First-principles data

## Dy3Ni13B2 [P6/mmm]
GGA-PBE results
formation energy: -0.44 eV per atom

## cubic GeO3Ti
WC results
formation energy: -2.05 eV per atom

## SeTeW, free-standing 2D crystal
PET-OMat-S (machine-learned potential) results
formation energy: -0.24 eV per atom

## Cd2InP [Cmcm]
GGA-PBE results
formation energy: 0.07 eV per atom

## C4Hf3Ta [P4/mmm]
GGA-PBEsol results
formation energy: -0.94 eV per atom

## Hf3N6Nb2W [Cmmm]
GGA-PBE results
remark: doubtful: it includes the strain energy of another functional's geometry
formation energy: -1.17 eV per atom

## CrCsO8S2 [P321]
PBE+U results
formation energy: -2.10 eV per atom

## Al2PAs [Cm]
PBE+D4 results
remark: doubtful: it includes the strain energy of another functional's geometry
formation energy: -0.53 eV per atom

## Ta3Te4 [C2/m]
GGA-PBE results
formation energy: -0.20 eV per atom

## N2NbTa [Imm2]
vdW-DF-cx results
formation energy: -1.40 eV per atom

## MoP3TaW [P-6m2]
GGA-PBE results
remark: doubtful: it includes the strain energy of another functional's geometry
formation energy: -0.66 eV per atom

## rock-salt ScBi [Fm-3m]
GGA-PBE results
formation energy: -0.68 eV per atom

## Al2GeO5 [Pnma]
GGA-PBE results
formation energy: -2.43 eV per atom

## yttrium scandate [P6_3/mmc]
r²SCAN results
formation energy: -3.88 eV per atom

## BiHgO2 [C2/m]
r²SCAN results
remark: doubtful: it includes the strain energy of another functional's geometry
formation energy: -0.83 eV per atom

## FeNbSe4, free-standing 2D crystal
GGA-PBEsol results
formation energy: -0.60 eV per atom

## As5LaY4 [R-3m]
GGA-PBE results
formation energy: -1.56 eV per atom

## Mg2ZrSnO6 [P4/mmm]
r²SCAN results
remark: doubtful: it includes the strain energy of another functional's geometry
formation energy: -2.24 eV per atom

## Pt4Ni4Ge3Si5 [Pm]
PET-OMat-S (machine-learned potential) results
formation energy: -0.50 eV per atom

## CN2PbTi2 [P3m1]
PET-OMat-S (machine-learned potential) results
formation energy: -0.55 eV per atom

## BiK3Nb2O9 [P4mm]
LDA results
remark: doubtful: it includes the strain energy of another functional's geometry
formation energy: -2.38 eV per atom

## Al2BiLaO6 [P4/mmm]
WC results
remark: doubtful: it includes the strain energy of another functional's geometry
formation energy: -2.74 eV per atom

## As2SeTe2 [C2/m]
PBEsol+D3(BJ) results
remark: doubtful: it includes the strain energy of another functional's geometry
formation energy: 0.02 eV per atom

## La2LuO6Y [Pm]
r²SCAN results
remark: doubtful: it includes the strain energy of another functional's geometry
formation energy: -3.80 eV per atom

## cubic perovskite yttrium orthoaluminate
GGA-PBE results
formation energy: -3.17 eV per atom
measured: YAlO3 (perovskite, Pnma): formation enthalpy -1813.4 kJ/mol (298 K)

## Hf5N6Zr [P4/mmm]
GGA-PBEsol results
formation energy: -1.98 eV per atom

## Li3RuC4 [Immm]
r²SCAN results
formation energy: 0.07 eV per atom

## magnesium germanium nitride [R3m]
PET-OMat-S (machine-learned potential) results
formation energy: -0.43 eV per atom

## Co2K4Na2O5 [P4_2/mnm]
PBE+U results
formation energy: -1.37 eV per atom

## Au2La3NaO6 [C2/m]
LAK results
remark: doubtful: it includes the strain energy of another functional's geometry
formation energy: -2.67 eV per atom

## HfN3TiW [P3m1]
r²SCAN results
remark: doubtful: it includes the strain energy of another functional's geometry
formation energy: -1.26 eV per atom

## PbHgSe2 [P-4m2]
PET-OMAD-S (machine-learned potential) results
formation energy: -0.22 eV per atom